Calculated properties

| Crystal | Space group | System | Method | Ionization potential (IP) [eV] |
|---|---|---|---|---|
| ordered SnS1.5Se0.5 | C2/m | two-dimensional structure, 2L | r²SCAN | 6.54 |